DFT results

ordered Ba₀.₆Sr₀.₂Ca₀.₂O (Cm, #8) was studied in DFT-HSE06 (remark: doubtful: the cell and its end members may not have kept one structure), where its energy of mixing ΔE_mix (reference states: Sr₄CaO₅ and Ba₄CaO₅, both in space group I4/m) equals 14.84 meV/atom.

ordered Ba₀.₄Sr₀.₄Ca₀.₂O (Cm, #8) was studied in DFT-HSE06 (remark: doubtful: the cell and its end members may not have kept one structure), where its energy of mixing ΔE_mix (reference states: Sr₄CaO₅ and Ba₄CaO₅, both in space group I4/m) equals 22.10 meV/atom.